[r2SCAN meta-GGA] Mg2SnGeN4 (space group Pmn21) (remark: signs depend on the cell's orientation): second harmonic generation (SHG) coefficient d32 = 1.14 pm/V, second harmonic generation (SHG) coefficient d31 = 0.50 pm/V, second harmonic generation (SHG) coefficient d33 = 0.45 pm/V
[r2SCAN meta-GGA] Zn8TeSe7 (space group F-43m) (remark: signs depend on the cell's orientation): second harmonic generation (SHG) coefficient d14 = -26.3 pm/V
[r2SCAN meta-GGA] triclinic ZnIn2TeSe3 (space group P1) (remark: signs depend on the cell's orientation): second harmonic generation (SHG) coefficient d14 = -52.5 pm/V, second harmonic generation (SHG) coefficient d31 = -8.08 pm/V, second harmonic generation (SHG) coefficient d32 = -7.79 pm/V, second harmonic generation (SHG) coefficient d16 = 6.50 pm/V, second harmonic generation (SHG) coefficient d13 = 5.60 pm/V, second harmonic generation (SHG) coefficient d22 = -4.67 pm/V
[r2SCAN meta-GGA] monoclinic ordered Mg0.5Cd0.5S (space group Cm) (remark: signs depend on the cell's orientation): second harmonic generation (SHG) coefficient d11 = -7.27 pm/V, second harmonic generation (SHG) coefficient d32 = 5.84 pm/V, second harmonic generation (SHG) coefficient d13 = 3.89 pm/V, second harmonic generation (SHG) coefficient d33 = -3.26 pm/V, second harmonic generation (SHG) coefficient d12 = 3.18 pm/V, second harmonic generation (SHG) coefficient d31 = -2.76 pm/V
[r2SCAN meta-GGA] tetragonal Ca2Ga2SiO6(OH)2 (space group I-42m) (remark: signs depend on the cell's orientation): second harmonic generation (SHG) coefficient d14 = -0.80 pm/V
[r2SCAN meta-GGA] hexagonal CsPb(CO3)F (space group P-6m2) (remark: signs depend on the cell's orientation): second harmonic generation (SHG) coefficient d22 = 8.06 pm/V
[r2SCAN meta-GGA] monoclinic ordered Sr0.75Ca0.25SnO3 (space group Pm) (remark: signs depend on the cell's orientation): second harmonic generation (SHG) coefficient d11 = 0.38 pm/V, second harmonic generation (SHG) coefficient d32 = -0.37 pm/V, second harmonic generation (SHG) coefficient d31 = -0.21 pm/V, second harmonic generation (SHG) coefficient d33 = -0.20 pm/V, second harmonic generation (SHG) coefficient d12 = -0.09 pm/V, second harmonic generation (SHG) coefficient d13 = -0.09 pm/V
[r2SCAN meta-GGA] trigonal BaAgInF6 (space group P312) (remark: signs depend on the cell's orientation): second harmonic generation (SHG) coefficient d22 = 0.28 pm/V